Computed values

When cleavage on the (0001) plane of GaInO₄Zn (space group R3m, #160) (cation-ordered R3m structure, cut between atomic planes 1.96 Å apart, with O outermost on one side and Ga and O on the other) is calculated with r2SCAN, the areal density of broken bonds is 10.5 per nm² and the longitudinal modulus along the plane normal is 272 GPa.

When cleavage on the (0001) plane of AuSn (space group P63/mmc) (NiAs-type structure, cut between atomic planes 1.40 Å apart, with Sn outermost on one side and Au on the other) is calculated with r2SCAN, the areal density of broken bonds is 24.3 per nm² and the longitudinal modulus along the plane normal is 151 GPa.

We ran r2SCAN on cleavage on the (0001) plane of B₂Ti (space group P6/mmm, #191) (AlB2-type structure, cut between atomic planes 1.61 Å apart, with Ti outermost on one side and B on the other) and found that its areal density of broken bonds is 75.7 per nm² and its longitudinal modulus along the plane normal is 468 GPa.

When cleavage on the (111) plane of GaAs (space group F-43m) (cut between atomic planes 2.46 Å apart, with Ga outermost on one side and As on the other) is calculated with r2SCAN, the areal density of broken bonds is 7.2 per nm² and the longitudinal modulus along the plane normal is 151 GPa.

We ran r2SCAN on cleavage on the (311) plane of C (space group Fd3̄m, #227) (cut between atomic planes 0.80 Å apart) and found that its areal density of broken bonds is 28.6 per nm² and its longitudinal modulus along the plane normal is 1174 GPa.

When cleavage on the (100) plane of NSc (space group Fm3̄m, #225) (cut between atomic planes 2.25 Å apart, with Sc and N outermost on both sides) is calculated with r2SCAN, the areal density of broken bonds is 19.8 per nm² and the longitudinal modulus along the plane normal is 416 GPa.